Computed values

K2SnH6 (P-3m1)
functional: LDA
average electron effective mass: 0.36 m₀

Rb2NaInI4 (P2/m, monoclinic)
functional: r²SCAN
average electron effective mass: 0.55 m₀

InFeF6 (P-1, triclinic)
functional: GGA-PBEsol
remark: doubtful
average electron effective mass: 6.74 m₀

LaScCu2O2Te2 (P4mm, tetragonal)
functional: GGA-PBEsol
average electron effective mass: 0.88 m₀

perovskite KZnF3 (Pm-3m)
functional: GGA-PBEsol
average electron effective mass: 0.44 m₀

YAlO3 (P3m1, trigonal)
functional: r²SCAN
average electron effective mass: 0.41 m₀

Sr2SCl2 (P-3m1)
functional: r2SCAN+D3(BJ)
average electron effective mass: 0.57 m₀

AlPSiS (P3m1, trigonal)
functional: rev-vdW-DF2
average electron effective mass: 0.50 m₀

LiHfPtIn (F-43m)
functional: GGA-PBEsol
average electron effective mass: 1.32 m₀

Sn3PbCl8 (Cm, monoclinic)
functional: TM
average electron effective mass: 0.78 m₀

CsBiS2 (R3m, rhombohedral)
functional: r²SCAN
average electron effective mass: 0.26 m₀

Tl2BaSn2Te4 (C2/m, monoclinic)
functional: LDA
remark: doubtful
average electron effective mass: 0.23 m₀